Relaxed structures from a DFT study of interstitial H in amorphous In-Sn oxide (In:Sn = 5:1)

They can include metastable forms and reference structures, such as a clean host or a free molecule. Learned potentials proposed many of the starting structures, and made any amorphous part.

A periodic cell (In50O95Sn10), relaxed in r2SCAN:
155
Lattice="12.5885 0 0 0 12.5885 0 0 0 12.5885" pbc="T T T"
O 7.717 2.383 0.043
In 7.143 4.354 0.269
Sn 10.777 5.874 0.265
In 1.344 7.106 0.285
In 4.494 6.134 0.351
In 0.28 3.357 0.546
O 2.409 2.545 0.613
O 10.722 3.74 0.617
O 6.558 6.29 0.581
O 3.806 11.477 0.774
O 1.039 9.3 0.856
O 7.145 12.378 0.876
In 4.42 9.447 0.992
In 11.402 9.175 1.107
O 10.097 11.034 1.086
O 4.715 4.128 1.272
In 2.015 0.583 1.458
O 12.132 7.091 1.49
O 2.609 6.068 1.617
In 11.105 0.198 1.817
O 0.09 1.61 1.842
O 9.541 1.649 1.825
O 8.245 8.401 1.884
In 8.223 10.599 1.926
In 2.756 4 2.236
O 6.056 9.957 2.198
In 5.332 11.966 2.163
O 10.132 5.777 2.316
In 7.539 1.433 2.407
O 7.505 3.852 2.422
In 9.644 3.728 2.528
O 0.54 4.287 2.497
O 5.516 1.285 2.799
O 5.187 6.733 2.81
O 3.411 9.062 2.888
In 1.398 9.849 2.919
O 1.563 11.946 2.976
O 11.902 9.686 3.097
In 5.731 4.733 3.34
In 6.58 8.149 3.284
O 7.503 11.96 3.372
O 2.409 2.355 3.541
In 12.374 6.012 3.476
In 3.172 6.976 3.504
In 9.614 7.577 3.497
In 0.249 2.555 3.843
O 10.971 12.505 3.829
O 9.258 9.629 3.926
O 3.622 4.902 3.953
O 1.162 7.487 3.975
O 10.697 2.998 4.145
O 4.18 11.816 4.151
O 7.889 6.918 4.36
O 7.913 1.927 4.67
O 5.418 2.965 4.685
In 5.428 0.784 4.918
In 4.068 9.827 4.922
In 10.999 10.633 4.853
O 10.822 6.404 4.96
O 6.071 9.285 5.001
O 1.946 10.242 5.04
In 2.218 12.476 4.993
In 9.784 1.079 5.115
In 7.669 10.726 5.064
O 0.566 1.1 5.243
In 3.36 3.224 5.246
O 0.228 4.338 5.283
O 3.469 7.691 5.538
O 6.14 5.22 5.592
O 9.32 11.748 5.747
Sn 7.03 3.339 5.852
In 1.33 8.432 5.923
In 10.734 4.129 5.998
O 3.631 1.343 6.096
O 11.813 9.074 6.142
O 8.674 4.396 6.173
O 6.349 12.079 6.241
In 7.885 6.412 6.353
O 2.947 4.699 6.68
In 4.467 6.234 6.675
O 10.659 2.107 6.772
O 8.214 9.503 6.807
O 11.55 11.684 6.896
O 0.635 6.713 7.015
In 11.097 7.285 6.978
O 4.234 10.061 7.077
In 12.544 0.948 7.208
Sn 1.001 4.606 7.176
O 6.249 7.325 7.33
O 1.87 12.319 7.34
O 6.213 2.442 7.398
In 6.213 9.473 7.413
O 1.286 2.638 7.674
In 9.107 11.191 7.78
O 11.673 4.598 7.902
O 9.392 6.522 7.85
O 8.521 0.607 7.965
O 1.541 9.405 7.963
In 6.393 0.319 8.191
In 2.993 1.554 8.284
In 12.155 10.32 8.271
Sn 2.93 10.927 8.299
O 4.988 5.176 8.45
In 9.849 1.837 8.778
O 3.148 7.108 8.826
O 7.136 10.947 8.84
O 4.284 12.47 8.783
O 11.672 8.268 8.871
In 1.057 7.447 9
O 7.492 4.915 9.123
O 11.724 1.032 9.184
O 1.375 5.172 9.226
In 5.986 3.426 9.28
In 6.351 6.738 9.376
O 10.218 10.509 9.394
O 5.638 8.834 9.456
O 3.788 3.151 9.719
Sn 3.406 5.231 9.73
O 6.534 1.539 9.891
Sn 9.181 5.477 9.895
O 0.519 11.349 9.863
O 9.984 3.432 10.125
In 12.169 4.341 10.076
O 2.291 0.954 10.204
O 8.259 7.376 10.3
O 3.114 10.361 10.322
In 10.244 8.52 10.429
O 10.966 6.102 10.453
In 3.796 8.336 10.501
Sn 6.729 10.088 10.632
Sn 0.372 0.663 10.753
O 4.82 6.482 10.783
O 1.415 8.07 10.944
O 8.821 0.502 11.049
O 0.141 2.673 11.181
O 5.773 11.706 11.163
In 3.706 12.294 11.218
O 5.745 3.967 11.34
In 10.05 11.421 11.431
O 8.518 9.853 11.506
In 1.062 10.162 11.501
Sn 6.827 0.788 11.707
O 2.991 4.868 11.701
O 11.519 9.831 11.66
Sn 4.016 3.111 11.957
O 8.898 5.299 12.004
O 11.295 0.503 12.12
In 9.784 2.15 12.09
O 5.997 8.935 12.124
O 4.783 1.302 12.181
O 0.102 5.316 12.191
O 1.407 12.213 12.27
In 7.856 7.746 12.486
O 10.072 7.764 12.509
O 3.44 7.971 12.58
